Q: What does M08-HX give for zinc nickel oxide (Zn5NiO6) in C2/m (applied [100]–[010] shear of +1.5%)?
A: The computed band gap is 6.78 eV.

Task: estimate the optB86b-vdW result for tungsten vanadium carbide (WVC2) in P-6.
Answer: computed band gap 0.00 eV